compound; space group; system; measured; method; result
silver thioarsenate (Ag3AsS4); I-42m; -; -; r2SCAN; "mass per unit volume 4.81 g/cm³; energy relative to competing phases 10 meV per atom; cohesive energy of the solid 3.05 eV per atom"
Zr36Be; P-3m1; spin-paired calculation; -; r2SCAN; "mass per unit volume 6.36 g/cm³; cohesive energy of the solid 5.59 eV per atom; N(E_F) 0.86 per eV per atom"
Na3Os4O12; Im-3; -; -; r2SCAN; "mass per unit volume 7.87 g/cm³; energy relative to competing phases 28 meV per atom; cohesive energy of the solid 4.99 eV per atom; N(E_F) 0.53 per eV per atom"
Mg2Ge3O8; R-3m; -; -; r2SCAN; "mass per unit volume 4.71 g/cm³; energy relative to competing phases 139 meV per atom; cohesive energy of the solid 5.00 eV per atom"
NaTlBi; Pnma; -; -; r2SCAN+rVV10; "mass per unit volume 8.18 g/cm³; energy relative to competing phases 45 meV per atom; cohesive energy of the solid 2.23 eV per atom; N(E_F) 0.25 per eV per atom"
Ti2VPd; P4/mmm; -; -; r2SCAN; "mass per unit volume 6.84 g/cm³; energy relative to competing phases 0 meV per atom; cohesive energy of the solid 4.88 eV per atom; N(E_F) 0.84 per eV per atom"
2H-WSe2; P63/mmc; -; density 9 g/cm³ (hexagonal), cohesive energy 5.13 eV per atom (heats of formation); r2SCAN+rVV10; "mass per unit volume 9.15 g/cm³; energy relative to competing phases -614 meV per atom; cohesive energy of the solid 5.21 eV per atom"
PrBi; Fm-3m; -; -; r2SCAN+rVV10; "mass per unit volume 8.38 g/cm³; energy relative to competing phases -239 meV per atom; N(E_F) 0.12 per eV per atom"
SnSb2Te4; R3m; -; SnSb2Te4 (trigonal, R-3m): density 6.493 g/cm³ (calculated from lattice parameters); r2SCAN+rVV10; "mass per unit volume 6.34 g/cm³; energy relative to competing phases 8 meV per atom; cohesive energy of the solid 2.89 eV per atom; N(E_F) 0.02 per eV per atom"
SrBi2O6; P-31m; -; -; r2SCAN; "mass per unit volume 6.91 g/cm³; energy relative to competing phases 22 meV per atom; cohesive energy of the solid 4.06 eV per atom"
Bi3Ru3O11; Pn-3; -; density 8.8 g/cm³ (Bi3GaSb2O11 type, directly measured, not X-ray density); r2SCAN; "mass per unit volume 9.10 g/cm³; energy relative to competing phases -7 meV per atom; cohesive energy of the solid 4.59 eV per atom; N(E_F) 0.21 per eV per atom"
Ga11WSe30; P1; -; -; r2SCAN+rVV10; "mass per unit volume 5.12 g/cm³; energy relative to competing phases 94 meV per atom; cohesive energy of the solid 3.33 eV per atom"
Ba2GeP2; P2_1/c; -; -; r2SCAN+rVV10; "mass per unit volume 4.62 g/cm³; energy relative to competing phases -32 meV per atom; cohesive energy of the solid 4.19 eV per atom"
LaNi4(AsO3)(AsO5)(AsO4); P1; -; -; r2SCAN+U+rVV10; "mass per unit volume 5.75 g/cm³; energy relative to competing phases 163 meV per atom"
Y8TcSi7O28; P1; -; -; PBE0; "mass per unit volume 4.19 g/cm³; energy relative to competing phases 59 meV per atom"
2H-barium manganite; P6_3/mmc; -; BaMnO3 (β, hexagonal, P63/mmc): density 6.11 g/cm³ (X-ray density); r2SCAN; "mass per unit volume 5.88 g/cm³; energy relative to competing phases -29 meV per atom; cohesive energy of the solid 5.38 eV per atom"
Li16MnFe8B7O32; C2; -; -; HSE06; "mass per unit volume 3.24 g/cm³; energy relative to competing phases 58 meV per atom"
rutile germanium dioxide; P4_2/mnm; -; density 6.2777 g/cm³ (rutile, 298 K, X-ray density), cohesive energy 340.9 kcal/mol (rutile); r2SCAN; "mass per unit volume 6.22 g/cm³; energy relative to competing phases -472 meV per atom; cohesive energy of the solid 5.00 eV per atom"
NbVC2; R-3m; -; -; r2SCAN; "mass per unit volume 6.89 g/cm³; energy relative to competing phases 86 meV per atom; cohesive energy of the solid 7.11 eV per atom; N(E_F) 0.40 per eV per atom"
BaLa2ZnS5; I4/mcm; -; -; r2SCAN; "mass per unit volume 4.86 g/cm³; energy relative to competing phases -8 meV per atom; cohesive energy of the solid 5.07 eV per atom"
Sc2Si; I4/mcm; -; -; r2SCAN; "mass per unit volume 3.22 g/cm³; energy relative to competing phases 115 meV per atom; cohesive energy of the solid 4.85 eV per atom; N(E_F) 0.68 per eV per atom"
NaCa8SmTi10Si10O50; P1; -; -; r2SCAN+U; "mass per unit volume 3.69 g/cm³; energy relative to competing phases -1 meV per atom"
PtTi3N2; P6_3/mmc; -; -; r2SCAN; "mass per unit volume 8.72 g/cm³; energy relative to competing phases 52 meV per atom; cohesive energy of the solid 6.47 eV per atom; N(E_F) 0.43 per eV per atom"
ScIrGe; Pnma; -; -; r2SCAN; "mass per unit volume 10.30 g/cm³; energy relative to competing phases -68 meV per atom; cohesive energy of the solid 6.03 eV per atom; N(E_F) 0.24 per eV per atom"
La24Al7RhO48; Cm; -; -; PBEsol; "mass per unit volume 5.96 g/cm³; energy relative to competing phases 60 meV per atom"
AgCu7In8S16; I-4; -; -; r2SCANh; "mass per unit volume 4.77 g/cm³; energy relative to competing phases 4 meV per atom"
hexagonal perovskite barium nickelate; -; -; -; r2SCAN+U; "mass per unit volume 6.13 g/cm³; energy relative to competing phases -69 meV per atom"
Bi7Cu16VO32; C2; -; -; r2SCAN+U; "mass per unit volume 8.02 g/cm³; energy relative to competing phases 74 meV per atom; N(E_F) 0.15 per eV per atom"
Sc4HgS2; Cmcm; -; -; r2SCAN+rVV10; "mass per unit volume 5.27 g/cm³; energy relative to competing phases 4 meV per atom; cohesive energy of the solid 4.83 eV per atom; N(E_F) 0.62 per eV per atom"
MgZnSi2As4; I-4; -; -; r2SCAN+rVV10; "mass per unit volume 4.16 g/cm³; energy relative to competing phases 14 meV per atom; cohesive energy of the solid 3.50 eV per atom"
Sc4Al2N; I4/mmm; -; -; r2SCAN+rVV10; "mass per unit volume 3.01 g/cm³; energy relative to competing phases 210 meV per atom; cohesive energy of the solid 4.97 eV per atom; N(E_F) 0.67 per eV per atom"
Sr2ZnO3; C2/c; -; -; r2SCAN; "mass per unit volume 5.30 g/cm³; energy relative to competing phases 10 meV per atom; cohesive energy of the solid 4.79 eV per atom"